Calculated properties

Task: estimate the PBEsol+D3 result for KRb3Ge2I8 (Amm2) (remark: doubtful: it includes the strain energy of another functional's geometry).
Answer: energy of mixing ΔE_mix (reference states: Rb2GeI4 and K2GeI4, both in space group I4/mmm) 1.064 meV/atom